formula & symmetry & case & theory & result \\
\hline
rhombohedral CuZn$_2$O$_3$ & R3, #146 & at p = 5 GPa & SevenNet-0 (machine-learned potential) & V/N 11.8 Å³/atom \\
rhombohedral WMoN & R3m, #160 & - & GGA-PBEsol & electronic DOS in a window of about ±0.2 eV centered on the Fermi energy 0.547 states/eV per atom; mean magnitude of the group velocity on the Fermi surface 4.050 10⁵ m/s \\